SnPb4SeTe4 (C2/m) | revPBE0 | ΔE$_{mix}$ vs. C2/m Pb$_5$SeTe$_4$ and C2/m Sn$_5$SeTe$_4$ -0.659 meV atom⁻¹